[HSE06-D3(BJ)//r2SCAN+rVV10] Si(100)-(2×1)-H with singly H-terminated dimer atoms, reaction Si-H* + HfCl4 → Si-HfCl3* + HCl (ligand exchange on a hydrogen-ended surface), 1.18 nm² cell (remark: not checked against measurements): precursor-state adsorption energy before reaction (negative = bound) = -0.69 eV, ΔE_rxn from the separated reactants to the separated products = 1.11 eV, reaction energy ΔE, separated reactants → adsorbed products (before desorption) = 0.72 eV, ΔE_des of the gaseous product = 0.40 eV
[HSE06-D3(BJ)//r2SCAN+rVV10] bare a-Al2O3 slab, ligand transfer O* + Hhfac → O-H* + hfac*, which hands hfac to a top Al atom (originally bonded to 3 O), 1.11 nm² cell (remark: not checked against measurements; one patch of a glass that a learned potential made): adsorption energy of the unreacted molecule (negative = exothermic) = -1.31 eV, reaction energy relative to the separated reactants = -2.76 eV, reaction energy (from the separated reactants to the product, in the surface's lowest form found) = -2.91 eV
[HSE06-D3(BJ)//r2SCAN+rVV10 with a ωB97M-V cluster correction] H/Ge(100)-(2×1) with H-Ge-Ge-H dimers, etch step (*Ge)2(*GeH)GeH + HCl(g) → (*Ge)2(*GeH)GeCl + H2(g) (HCl replacing H), 1.28 nm² cell (remark: not checked against measurements): adsorption energy of the pre-reaction complex (negative if exothermic) = -0.21 eV, ΔE (separated reactants → separated products) = -0.64 eV, energy of the adsorbed products relative to the separated reactants = -0.70 eV, E_des of the gaseous product = 0.06 eV
[r2SCAN+rVV10] hydroxylated α-cristobalite SiO2(101) with 4.9 single silanols per nm², reaction In-O-H* + HfCl4 → In-O-HfCl3* + HCl (next cycle's ligand exchange; following O-H* + InMe3 → O-InMe2* + CH4 and then O-InMe2* + H2O → O-InMe(OH)* + CH4 and then O-InMe(OH)* + H2O → O-In(OH)2* + CH4; the grafted In is bonded to one O and one OH of the surface), 1.63 nm² cell (remark: not checked against measurements): precursor-state adsorption energy before reaction (negative = bound) = -2.13 eV, ΔE_rxn from the separated reactants to the separated products = -0.49 eV, E_rxn at the most stable site found (separated products vs. separated reactants) = -0.63 eV, reaction energy ΔE, separated reactants → adsorbed products (before desorption) = -0.83 eV, ΔE_des of the gaseous product = 0.34 eV
[rev-vdW-DF2//r2SCAN+rVV10] otherwise hydrogen-terminated Si(001) 2x1 surface, reaction SiCl4(g) → SiCl3* + Cl* (dissociative adsorption) at the two atoms of one dimer (bare Ge and bare Ge), 2.36 nm² cell (remark: not checked against measurements): precursor-state adsorption energy before reaction (negative = bound) = -0.42 eV, reaction energy from separated reactants to product = -1.62 eV
[rev-vdW-DF2//r2SCAN+rVV10] NH2/NH-terminated β-Si3N4(0001) (6.0 NH2/nm², 6.0 NH/nm²), etch step (*N)2SiF2 + H2S(g) → (*N)SiF2(SH) + *NH (H2S breaking the Si-N back bond; once the site has reacted with 1 HF; the site also has a dative bond to *NH2), 1.50 nm² cell (remark: not checked against measurements): adsorption energy of the pre-reaction complex (negative if exothermic) = -0.38 eV, product energy relative to the separated reactants = 0.07 eV
[r2SCAN+rVV10] bare C54-TiSi2(001), etch step NF3(g) → 3 F (each on 1 Ti) + N (on 2 Si and 1 Ti) (NF3 breaking its N-F bond), 1.57 nm² cell (remark: not checked against measurements; the surface is metastable, as it has a lower form): adsorption energy of the unreacted molecule (negative = exothermic) = -0.56 eV
[ωB97M-V//r2SCAN+rVV10] otherwise H-passivated C(111) diamond surface, reaction C2H2(g) → C2H2* (addition to dangling bonds; one C atom bonds to the bare site) at a bare C atom, a neighbouring C bears H, 0.88 nm² cell (remark: not checked against measurements): precursor-state adsorption energy before reaction (negative = bound) = -0.24 eV, reaction energy from separated reactants to product = -1.02 eV
[RPBE//r2SCAN+rVV10] bare anatase TiO2(101), etch step NF3(g) → F (on 1 Ti) + F (on 2 Ti) + NF (on 1 O), which frees NOF (NF3 breaking its N-F bond), 1.16 nm² cell (remark: not checked against measurements): adsorption energy of the unreacted molecule (negative = exothermic) = 0.20 eV, reaction energy relative to the separated reactants = -3.31 eV
[RPBE//r2SCAN+rVV10] GaN(0001) with H background coverage around the reaction site, reaction AlCH3(g) + NH2* → NH(AlH(CH3))* (insertion in a surface bond) at a surface Ga atom, H on three top atoms in four, a neighbouring Ga bears H, 1.05 nm² cell (remark: not checked against measurements; the surface rearranged as it relaxed): precursor-state adsorption energy before reaction (negative = bound) = -3.01 eV, reaction energy from separated reactants to product = -2.59 eV
[r2SCAN+rVV10] hydroxylated monoclinic HfO2(001), with 7.6 bridging OH per nm², reaction O-H* + Hf(NMe2)4 → O-Hf(NMe2)3* + HNMe2 (first ligand exchange), 1.06 nm² cell (remark: not checked against measurements): precursor-state adsorption energy before reaction (negative = bound) = -2.41 eV, ΔE_rxn from the separated reactants to the separated products = -2.35 eV, E_rxn at the most stable site found (separated products vs. separated reactants) = -2.88 eV, reaction energy ΔE, separated reactants → adsorbed products (before desorption) = -2.65 eV, ΔE_des of the gaseous product = 0.30 eV
[RPBE//r2SCAN+rVV10] fluorinated β-Ga2O3(010), with 11.6 F per nm², ligand transfer F* + TiCl4 → Cl* + TiFCl3, which hands Cl to a top Ga atom (originally bonded to 3 F and 2 O), 1.37 nm² cell (remark: not checked against measurements; the surface is metastable, as it has a lower form): adsorption energy of the unreacted molecule (negative = exothermic) = 0.06 eV, ΔE_rxn (separated reactants → separated products) = -0.47 eV, reaction energy before product desorption, relative to the separated reactants = -0.15 eV, energy change on desorption of the gaseous product = -0.31 eV
[rev-vdW-DF2//r2SCAN+rVV10] amorphous InGaZnO4 with 6.9×10¹⁴ OH/cm², reaction O-TiCl3* + H2O → O-TiCl2(OH)* + HCl (co-reactant's ligand exchange; following O-H* + TiCl4 → O-TiCl3* + HCl; the grafted Ti is bonded to one O and one OH of the surface), 1.16 nm² cell (remark: not checked against measurements; one patch of a glass that a learned potential made): precursor-state adsorption energy before reaction (negative = bound) = -0.70 eV, ΔE_rxn from the separated reactants to the separated products = 0.04 eV, reaction energy ΔE, separated reactants → adsorbed products (before desorption) = -0.31 eV, ΔE_des of the gaseous product = 0.35 eV
[rev-vdW-DF2//r2SCAN+rVV10] six-coordinate site of α-AlF3(01-12), ligand transfer F* + SiCl3(CH3) → Cl* + SiFCl2(CH3), which hands Cl to a top Al atom (originally bonded to 6 F), 1.92 nm² cell (remark: not checked against measurements): adsorption energy of the unreacted molecule (negative = exothermic) = -0.68 eV, ΔE_rxn (separated reactants → separated products) = -0.12 eV, reaction energy before product desorption, relative to the separated reactants = -1.19 eV, energy change on desorption of the gaseous product = 1.06 eV
[ωB97M-V//r2SCAN+rVV10] otherwise H-covered 4H-SiC(0001) with bilayer steps, reaction C2H2(g) → C2H2* (addition to dangling bonds; one C atom bonds to each site) at two neighbouring atoms of a step's edge (bare C and bare C), 2.62 nm² cell (remark: not checked against measurements): precursor-state adsorption energy before reaction (negative = bound) = -0.25 eV, reaction energy from separated reactants to product = -4.33 eV
[HSE06-D3(BJ)//r2SCAN+rVV10] TiO2 termination of the clean tetragonal SrTiO3(001) surface, etch step CF4(g) → CF2 (on 1 O) + 2 F (each on 1 Ti) (CF4 breaking its C-F bond), 1.21 nm² cell (remark: not checked against measurements): adsorption energy of the unreacted molecule (negative = exothermic) = -0.26 eV, reaction energy relative to the separated reactants = -2.02 eV